Computed values

formula & space group & method & atomic volume [A^3/atom] \\
\hline
AgCuIn$_4$ & I422 & PET-MAD-S 1.6 (machine-learned potential) & 21.0 \\
AgAu & P4/mmm & EAM (force field) & 16.8 \\
Ti$_2$Pt$_2$AlAs & Pmn2$_1$ & PBEsol & 15.4 \\
ordered Hf$_{0.5}$Ti$_{0.5}$CuSi$_2$ & P4mm & PET-MAD-S 1.6 (machine-learned potential) & 14.3 \\
Ta$_3$GeSi$_5$ & C2 & PBEsol & 14.6 \\
GeSi3 & P3m1 & LDA & 20.3 \\
Pd$_4$Se & P$\bar{4}$2$_1$c & PBEsol & 15.4 \\
BaLi$_2$GeSe$_4$ & I$\bar{4}$2m & r2SCAN+D3(BJ)-ATM & 25.4 \\